Calculated properties

[LAK on r2SCAN geometries] low-density a-InGaZnO4 (ρ = 4.75 g/cm³), In atom (neighbours O at 2.09, 2.13, 2.20, 2.25, 2.30 and 2.44 Å; nearest metal Zn at 2.88 Å; 3.87 Å from the defect) at an O vacancy (charge +1; the missing O was bonded to 1 In and 3 Zn; nearest metals In at 2.1 Å, Zn at 2.1 Å, Zn at 2.4 Å, Zn at 3.0 Å and Zn at 3.1 Å) (remark: a learned potential made the glass; it may ionize in a larger cell; this form is never the stable one in HSE06): l = 0 component of the spin population in the atom's PAW augmentation sphere = 0.004 electrons, p-orbital spin population in the atom's PAW sphere = -0.001 electrons, spin-up minus spin-down d occupation in the atom's PAW sphere = 0.000 electrons